DFT results

Compound, Space group, System, Functional, Remark, Result
monoclinic ordered Sc0.5Ga0.5N(010) surface, "C2/m, no. 12", 7.7 Å slab, HSE06, doubtful: the cell's symmetry or starting geometry may have kept it from a lower structure, electron affinity 3.20 eV
InGa4As4Sb, Imm2, "(100) surface, 8.3 Å film", N12, -, electron affinity 3.69 eV
LaIrO5, C2/c, -, r2SCAN, -, enthalpy of formation -1.64 eV per atom
triclinic CoBiAsO5, "P-1, no. 2", "neutral Li in an interstitial position, supercell size: 32 atoms", PBEsol, -, total spin magnetic moment of the cell 11 μ_B; maximum site-projected spin moment 2.409 μ_B
tetragonal Cs2SnBr2Cl4, "I4/mmm, no. 139", "Br-site I, 1/8 substitution", DD-r2SCANH, -, theoretical energy of the lowest unoccupied state relative to the highest occupied state 4.548 eV
Ag2Ga2SSe3, C2, -, r2SCAN+D3(BJ), -, enthalpy of formation -0.56 eV per atom
SrMg2AuGa, I4mm, "(100) surface, 6.6 Å film", LDA, doubtful: it includes the strain energy of another functional's geometry, surface energy per unit area 0.90 J/m^2
Cs2PaF7, C2/c, "neutral H interstitial, 40-atom cell", PBEsol, -, largest host-atom relaxation distance 0.242 Å
PtSnMoS6, P312, "sheet, 3 layers", r2SCAN, -, electron affinity 5.73 eV
tetragonal Mg2Sn5(101) surface, "P4/mbm, no. 127", 7.7 Å slab, HSE06, -, vacuum work function 3.93 eV
tetragonal Ni2AgCuIn8(110) surface, "P422, no. 89", 9.3 Å slab, PBEsol, -, surface energy per unit area 0.74 J/m^2
tetragonal Ru3CoNiAl5, "P4mm, no. 99", "neutral N in an interstitial position, supercell size: 40 atoms", PBEsol, -, density of states within about 0.4 eV of the Fermi energy 0.489 states/eV per atom